DFT results

## vacuum-separated HfO2 (111) slab containing 5 cation planes and constructed from the non-centrosymmetric orthorhombic structure (space group Pca2_1), polar c axis, coverage of 6 H2O per 45 Å² on each face
r2SCAN on r2SCAN+rVV10 geometries results
remark: not checked against measurements; some molecules are loosely bound and turn easily; sensitive to the arrangement of H
vacuum-level shift on going from the negatively to the positively polarised face: -3.05 eV

## gas-to-solid reaction forming one Ru(s) from RuF5(g) and 5/6 (CH3)2NNH2(g), with 5/3 HCN(g) and 5 HF(g) as by-products
RPBE//rev-vdW-DF2 results
remark: this method missed its lab check, putting depositions too far uphill
reaction energy from total electronic energies: -2.08 eV
reaction free energy at 200 °C with each gas at 1 bar: -5.59 eV
reaction free energy at 300 °C with each gas at 1 bar: -6.25 eV
reaction free energy at 400 °C with each gas at 1 bar: -6.92 eV

## bond scission in CNH2* yielding CNH* + H* on hexagonal MoSi2(10-11) terminated by Si atoms
optB88-vdW//rev-vdW-DF2 results
remark: not checked against measurements
reaction energy with each species adsorbed separately: -0.29 eV

## silicon-doped InAs (F-43m) with a dopant concentration of 6.6×10²⁰ atoms/cm³ (3.7% of the indium replaced), non-SOC calculation, ordered array of charge-neutral dopants, undoped r2SCAN+rVV10 cell parameters
TASK on r2SCAN geometries results
remark: not checked against measurements; the sampled k-points may miss some valleys
Fermi level relative to the conduction band minimum of the undoped host at the same electron concentration with a jellium background: 1.288 eV

## system of two uncharged Ar atoms in free space, lowest electronic state found, head-on collision, vs. center-of-mass energy
scalar-relativistic LDA results
remark: the same calculation in r2SCAN missed its lab check on noble gases' repulsion below 80 eV
closest-approach distance at 1 eV: 2.352 Å
closest-approach distance at 3 eV: 2.068 Å
closest-approach distance at 10 eV: 1.713 Å
closest-approach distance at 30 eV: 1.343 Å
closest-approach distance at 100 eV: 0.979 Å
closest-approach distance at 300 eV: 0.714 Å

## AlHMe2 adsorbed on hydroxylated anatase TiO2(001), with 4.7 terminal OH per nm², non-dissociative adsorption, θ = 0.78 nm⁻²
r2SCAN+rVV10 results
remark: the real surface's reconstruction is left out; at best metastable, as a reacted form is lower in r2SCAN+rVV10
net Bader charge of the adsorbate: 0.22 e
E_vac(after adsorption) − E_vac(before adsorption): -0.16 eV

## hydrogenated a-SiCN containing 21 atom % H (Si46N32C26H28 supercell), one CH4 molecule, within a ring of 7 Si, 2 C and 5 N at a single cell's bottleneck, centred 0.42 Å from the nearest atom of the undeformed glass, tightest contact 1.86 Å between H and Si
transition-state theory on r2SCAN+rVV10 results
remark: not checked against measurements; the glass is a bond-switching model; bonds of the glass change; for the intact gas, which may also react with the glass; uncertain by an order of magnitude or more; a real film may be far more permeable
log10 permeability coefficient (mol m⁻¹ s⁻¹ Pa⁻¹) for that cell at 25 °C, dilute gas: -132.0
log10 permeability coefficient (mol m⁻¹ s⁻¹ Pa⁻¹) for that cell at 200 °C, dilute gas: -89.1
log10 permeability coefficient (mol m⁻¹ s⁻¹ Pa⁻¹) for that cell at 400 °C, dilute gas: -67.3

## gas-phase reaction e + LaO(OH) → OH⁺ + LaO + 2e
CCSD(T)//ωB97X-D3(BJ) results
remark: not checked against measurements
thermodynamic threshold energy at 0 K: 17.57 eV